Computed values

Ruddlesden-Popper HfSr2O4 (space group #139) by PBE0 -> formation energy per atom -3.3 eV per atom
Mg4Ni6SiP (space group R-3m) by PBEsol -> formation energy per atom -0.5 eV per atom
Sr7Cr2O11 (strontium chromium oxide) (space group #139) by r2SCAN+U -> formation energy per atom -2.8 eV per atom
Cs2CrS3 (cesium chromium sulfide) (space group #12) by r2SCAN -> formation energy per atom -1.2 eV per atom
Pd2Sn3Sb (palladium tin antimonide) (space group #160) by r2SCAN -> formation energy per atom -0.3 eV per atom
VPS3 (space group P-31m) by r2SCAN+rVV10 -> formation energy per atom -0.8 eV per atom
K4Pb3Bi3Se10 (potassium lead bismuth selenide) (space group #12) by r2SCAN+rVV10 -> formation energy per atom -0.8 eV per atom
PbBi4Te7 (lead bismuth telluride) (space group #164) by r2SCAN+rVV10 -> formation energy per atom -0.3 eV per atom [measured: formation enthalpy -223 kJ/mol]
MgRu2Si2 (magnesium ruthenium silicide) (space group #139) by r2SCAN -> formation energy per atom -0.5 eV per atom
α-HfNI by r2SCAN+rVV10 -> formation energy per atom -1.7 eV per atom
CdHgSiTe4 (space group #82) by r2SCAN -> formation energy per atom -0.3 eV per atom
Li3BeH5 (lithium beryllium hydride) (space group #215) by r2SCAN -> formation energy per atom -0.3 eV per atom
Cd2CsPBr2 (space group #115) by r2SCAN -> formation energy per atom -1.0 eV per atom
Cu3BrCl2 (space group #44), spin-restricted by r2SCAN+rVV10 -> formation energy per atom -0.5 eV per atom
Li2MgH4 (lithium magnesium hydride) (space group #65) by r2SCAN -> formation energy per atom -0.3 eV per atom
BaNi3O6 (barium nickel oxide) (space group #12) by r2SCAN -> formation energy per atom -1.5 eV per atom